Crystal; Case; Functional; Remark; Result
F-substituted a-HfO2 (initially bare, 5.0 O nm⁻² replaced, 2 F for each); A = 1.20 nm² per surface cell; r²SCAN+rVV10; "a rebuilt layer, which a real surface needn't reach; one patch of a glass that a learned potential made"; "mean Bader charge of added F bonded to 2 Hf -0.76 e; ⟨d(F–Hf)⟩ for added F bonded to 2 Hf 2.119 Å"
Cl-substituted, initially bare wurtzite ZnO(10-10) (1.5 O nm⁻² removed, 2 Cl added per O removed); A = 1.34 nm² per surface cell; r²SCAN+rVV10; -; "mean Bader charge of added Cl bonded to 2 Zn -0.60 e; ⟨d(Cl–Zn)⟩ for added Cl bonded to 2 Zn 2.336 Å"
a rearranged form of amorphous InGaZnO4 with OH, after replacing 0.9 OH per nm² by F; 1.16 nm² cell; r²SCAN+rVV10; one patch of a glass that a learned potential made; "mean Bader charge of added F bonded to 1 Ga -0.77 e; ⟨d(F–Ga)⟩ for added F bonded to 1 Ga 1.787 Å"
partially Br-substituted Si(100)-(2×1):H (one H per dimer atom, 1.7 H nm⁻² exchanged for Br); A = 1.18 nm² per surface cell; r²SCAN+rVV10; -; "mean Bader charge of added Br bonded to 1 Si -0.70 e; ⟨d(Br–Si)⟩ for added Br bonded to 1 Si 2.251 Å"